{"formula": "ordered Zr₁.₅Ti₀.₅WSi₂", "sg": "Amm2", "xc": "r2SCAN+rVV10", "remark": "doubtful: it includes the strain energy of another functional's geometry", "energy of mixing ΔE_mix (reference states: Ti₂WSi₂ and Zr₂WSi₂, both in space group P4/mbm) [meV atom⁻¹]": 19.86}